Crystal; Symmetry; Case; Theory; Result
1T-hafnium disulfide; P-3m1; Ru interstitial defect (Ru_{i}); DD-RSH-CAM; "distance from the Ru atom to its nearest neighbour, S (charge +2) 2.45 Å; distance from the Ru atom to its nearest neighbour, S (charge 0) 2.33 Å; distance from the Ru atom to its nearest neighbour, S (charge -1) 2.31 Å"
zinc-blende ZnS; F-43m; interstitial Ru; DD-RSH-CAM; "distance from the Ru atom to its nearest neighbour, S (charge +2) 2.56 Å; distance from the Ru atom to its nearest neighbour, S (charge +1) 2.55 Å; distance from the Ru atom to its nearest neighbour, Zn (charge 0) 2.49 Å"